Calculated properties

orthorhombic intermetallic Ir₂RuFe₆Ni₃ (Cmmm) by DFT (PBEsol) (remark: doubtful: the average over energy may be far from the value at the Fermi level itself, and can even change the other way) -> N(E) within ~0.4 eV of EF 1.304 states/eV per atom, spin polarisation of the electronic states near the Fermi level -9.78 %
Ti₂WSe₃Te₃, sheet by DFT (PBEsol) -> N(E) within ~0.4 eV of EF 0.722 states/eV per atom, mean 2D Young's modulus 59.15 N/m
trigonal ZrTiVN₃ (zirconium titanium vanadium nitride) (P3m1), neutral zirconium-on-vanadium antisite, cell size N_atoms = 24 by DFT (PBE) -> N(E) within ~0.4 eV of EF 0.472 states/eV per atom, spin polarisation of the electronic states near the Fermi level 2.86 %, net spin magnetic moment per cell 0.426 μB, largest atomic spin magnetic moment 0.131 μB
tetragonal NaZnSb (sodium zinc antimonide) (P4/nmm), silver substitutional on zinc, 1-in-8 replacement by r2SCAN meta-GGA -> N(E) within ~0.4 eV of EF 0.148 states/eV per atom
SnGeSiC (Pmn21) by DFT (PBEsol) -> N(E) within ~0.4 eV of EF 0.290 states/eV per atom, ΔE_mix vs. Pmn21 Ge₂SiC and Pmn21 Sn₂SiC -17.77 meV atom⁻¹
TiCoGe (P-62m) by LDA (VWN) -> N(E) within ~0.4 eV of EF 0.848 states/eV per atom, largest atomic spin magnetic moment 0.000 μB
orthorhombic intermetallic CoFe (Cmmm) by DFT (PBEsol) -> N(E) within ~0.4 eV of EF 0.916 states/eV per atom, spin polarisation of the electronic states near the Fermi level -60.07 %, largest atomic spin magnetic moment 2.586 μB [experimental value: CoFe (ordered CsCl type, Pm-3m): ordered moment = 3.05 μB (for Fe, approximate)]
rhombohedral Si₂CGe (R3m), gallium substitutional on silicon (next to 4 C), 1-in-16 replacement by GFN1-xTB (tight binding) -> N(E) within ~0.4 eV of EF 0.121 states/eV per atom